Simulation summary

## InGeNbO6 in P42nm
r²SCAN results
ΔEf: -2.21 eV/atom

## Ce1 Mn1 O6 Sr2 in P2₁/c, no. 14
r2SCAN+U results
ΔEf: -3.00 eV/atom